At the PBEsol level, Mn3Ir (Pm-3m) shows a heat of formation of -0.1 eV per atom.
According to PET-OMat-S (machine-learned potential), Sc₂SnSeS₃ (Cm) has a heat of formation of -1.4 eV per atom.
At the HSE06 level, LaYSeP (R3m) shows a heat of formation of -2.1 eV per atom.
At the HSE06 level, PdNi₂Sn (P4/mmm) shows a heat of formation of -0.3 eV per atom.
At the HSE06 level, Zr₂AgCu (P4mm) (remark: doubtful: it includes the strain energy of another functional's geometry) shows a heat of formation of -0.1 eV per atom.
According to HSE06, Li₂Zn₂PSb (R3m) has a heat of formation of -0.5 eV per atom.
According to LDA, InAl2B2N5 (Imm2) (remark: doubtful: it includes the strain energy of another functional's geometry) has a heat of formation of -1.0 eV per atom.
At the r2SCAN level, Ag₄C₂SO₅ (Pm) shows a heat of formation of -0.7 eV per atom.